ωB97M-V/SMD//B3LYP-D4 with no outer waters gives aqueous [SiO2(C6H4NO2)(OH)]²⁻ (distorted tetrahedral, singlet, ligand bound by 1 ring N; ligand, in any protonation state: picolinate) a Si–N(ring) WBI of 0.39, a Si–O(oxo) Wiberg bond order of 1.05 and a bond order between silicon and coordinated OH⁻ from Wiberg analysis of 0.65.